Computed values

formula; space group; functional; shear modulus [GPa]; Young's modulus (Y) [GPa]
Ba2NiTeO6; Fm-3m, cubic; r2SCAN+U; 77; 195
Ti4VC5; I4/m, tetragonal; r2SCAN meta-GGA; 203; 489
SiI2; R-3m, rhombohedral; r2SCAN+D4; 9; 24
La6TiRu2N9; Immm, orthorhombic; r2SCAN meta-GGA; 85; 217
TiNb4V3O10; C2/c; r2SCAN+U; 128; 313
BaCr2VO6; C2/m; r2SCAN+U; 53; 137
Sr2Se7O16; P1; DFT (PBEsol); 10; 23
Li2SiO3; Cmc21; r2SCAN meta-GGA; 55; 135